compound, symmetry, case, functional, remark, ²⁹Si isotropic hyperfine coupling constant [MHz], A_dip(²⁹Si) (A∥ = A_iso + 2A_dip) [MHz]
4H-silicon carbide, P6_3mc, "B_Si-Ge_Si pair, 4H polytype, charge 0, spin 1/2, on the hexagonal site of Si and the hexagonal site of Si, about C1 symmetry, nucleus: Si with 4 C at 1.86 to 1.89 Å, 1.86 Å from the atom with the most spin, the lower in isotropic coupling's size of 2 such", DD-PBE0 on HSE06 geometries, the isotropic part lacks core polarization, 22.9, 0.45